Calculated properties

Within r2SCAN, the 21 non-hydroxyl O atoms (those within 4 Å of the defect) at an O vacancy holding two H (charge +2; as one H on metal and a hydroxyl; the missing O was bonded to 1 In, 1 Ga and 1 Zn; nearest metals In at 2.0 Å, Ga at 2.0 Å, Zn at 2.5 Å, Zn at 2.9 Å and Ga at 2.9 Å) in amorphous InGaZnO4 (cooled at 3 K/ps) (remark: not checked against measurements; a learned potential made the glass; without the cell's charged background, about 0.2 eV higher per unit of positive charge) is found to have an average defect-induced change in the initial-state O 1s binding energy of the same atoms of 0.14 eV.